First-principles data

Q: What does LDA give for the (10-10) surface of wurtzite MgTe (16.0 Å slab)?
A: The VBM depth below vacuum is 6.15 eV.

Q: What does GGA-PBEsol give for the (11-20) surface of TiCrC2 (space group R-3m) (4.4 Å slab) (remark: doubtful)?
A: The WF is 4.33 eV.

Task: estimate the GGA-PBEsol result for the (010) surface of Pt2GeSi (space group P2_1/m) (5.5 Å slab).
Answer: WF 4.83 eV

Task: estimate the GGA-PBEsol result for the (110) surface of fcc Ir (space group Fm-3m) (8.1 Å film).
Answer: surface energy σ 3.30 J/m²

Task: estimate the HSE result for Ge2N2O (space group Cmc2_1).
Answer: calculated energy band gap 4.66 eV

Task: estimate the GGA-PBE result for the (100) surface of TiNbGe2Si2 (space group C2) (6.5 Å slab).
Answer: mean nearest-neighbor separation 2.594 Å, slab thickness between the outermost nuclei 4.532 Å and minimum interatomic distance 2.517 Å

Q: What does LDA give for Al substituting for Hf in HfC (space group P63/mmc) (1 in 16) (remark: doubtful: it includes the strain energy of another functional's geometry)?
A: The substitutional energy is 2.83 eV.

Task: estimate the HSE result for a two-dimensional structure of WMoS3Se (space group Pm) (layer number N = 1).
Answer: calculated energy band gap 2.24 eV